Calculated properties

A neutral Pd-on-Al antisite in NbPd5Al (space group P4/mmm, no. 123) (28-atom cell) was studied in SG4, where its DOS near EF (about ±0.4 eV) equals 0.302 states/eV per atom.

Within HSE06, a neutral Mg vacancy (site 2 of 3) in Mg5Pd (space group P4/mmm) (24-atom cell) is found to have a DOS near EF (about ±0.4 eV) of 0.317 states/eV per atom.

A Ta atom occupying a Zr lattice site in MgZrPtAg (space group F-43m, no. 216) (1 in 8) was studied in r2SCAN+SOC, where its DOS near EF (about ±0.4 eV) equals 0.576 states/eV per atom.

Within r2SCAN+SOC, a Sb atom occupying a Ti lattice site in B27 TiSi (1 in 16) is found to have a DOS near EF (about ±0.4 eV) of 0.452 states/eV per atom.

Mn2IrCo2PdGa2 (space group P-4m2, no. 115) was studied in MS1, where its DOS near EF (about ±0.4 eV) equals 0.444 states/eV per atom, its spin polarization near the Fermi level equals 33.26 % and its highest spin moment of any atom equals 3.447 Bohr magnetons.

A Si atom occupying a P lattice site in FrGaP (space group Immm, no. 71) (10% Si) was studied in PBEsol, where its DOS near EF (about ±0.4 eV) equals 0.258 states/eV per atom.

Li (space group Immm, no. 71) was studied in PBEsol, where its DOS near EF (about ±0.4 eV) equals 0.467 states/eV per atom.

Within BEEF-vdW, SrCa3Ag4 (space group Pmm2, no. 25) is found to have a DOS near EF (about ±0.4 eV) of 0.570 states/eV per atom.

Be12Fe (space group I4/mmm, no. 139) was studied in WC, where its DOS near EF (about ±0.4 eV) equals 0.214 states/eV per atom.

A neutral Ti vacancy (site 1 of 3) in Ti3CrAl2C2 (space group P3m1) (32-atom cell) was studied in vdW-DF, where its DOS near EF (about ±0.4 eV) equals 0.527 states/eV per atom, its spin polarization near the Fermi level equals 3.10 % and its highest spin moment of any atom equals 0.909 Bohr magnetons.

A Bi atom occupying a Se lattice site (site 7 of 10) in ZrSnPt3Se10 (space group P3m1, no. 156) (1 in 30) was studied in optB88-vdW, where its DOS near EF (about ±0.4 eV) equals 0.210 states/eV per atom.

Within HSE12, a neutral Co self-interstitial in CaRuCoSi2 (space group I-4m2, no. 119) (25-atom cell) is found to have a DOS near EF (about ±0.4 eV) of 0.328 states/eV per atom.

A neutral Mg vacancy in MgHfNi4 (space group F-43m) (24-atom cell) was studied in r2SCAN, where its DOS near EF (about ±0.4 eV) equals 0.747 states/eV per atom.

Sr2Au6Zn3 (space group R-3c, no. 167) was studied in HSE06, where its DOS near EF (about ±0.4 eV) equals 0.319 states/eV per atom.

A neutral N interstitial defect in CaMg4Ag2 (space group P4_2/mnm, no. 136) (28-atom cell) was studied in PBEsol, where its DOS near EF (about ±0.4 eV) equals 0.407 states/eV per atom.

Within r2SCAN+rVV10, a W atom occupying a vanadium lattice site (next to 3 Ge and 7 Si) in V2Mo2Ge3Si5 (space group Amm2, no. 38) (1 in 6) is found to have a DOS near EF (about ±0.4 eV) of 0.316 states/eV per atom.